| Compound | Space group | Functional | Cell volume per atom [Å3/atom] |
|---|---|---|---|
| UZnCaO5 | Pnma, no. 62 | r²SCAN | 15.7 |